At the PBEsol level, the Al₂CS(112̄0) surface (space group R3m) (5.1 Å thick layer) shows an IP of 4.46 eV.